Computed values

Q: What does HSE give for interstitial hydrogen near the Al2O3/Si(001) heterointerface (0.0 Å into the amorphous Al2O3 from interface 2, the lower (001) face of Si against Al2O3, bonded to 1 Si at charge +1, bonded to 1 Si at charge -1) (remark: one site in one model; its rebonding leaves an atom further out short of a bond; this method missed its lab check)?
A: The A_iso(29Si) of the atom with the highest spin population, q = 0 is -321.9 MHz.

Q: What does HSE give for the oxygen-vacancy–hydrogen complex near the interface of SiO2-capped polar GaN (interface 1 between GaN (Ga face, (0001)) and amorphous SiO2, 5.8 Å into the SiO2) (remark: one site in one model; this method missed its lab check)?
A: The A_iso(29Si) of the atom with the highest spin population, q = 0 is -1148.0 MHz.

Q: What does HSE give for an O vacancy with added 2 H near the interface of SiO2 on Si(001) (model 3) (0.3 Å from interface 1 on the Si side) (remark: one site in one model; this method missed its lab check)?
A: The A_iso(29Si) of the atom with the highest spin population, q = +1 is -810.2 MHz.

Q: What does HSE give for Si on C's site near the interface of nitrided SiO2 on the polar faces of 4H-SiC (3.1 Å into the 4H-SiC from interface 2, the C face, (000-1), of 4H-SiC against nitrided SiO2, at a site bonded to 4 Si) (remark: one site in one model; this method missed its lab check)?
A: The A_iso(29Si) of the atom with the highest spin population, q = +3 is -118.0 MHz.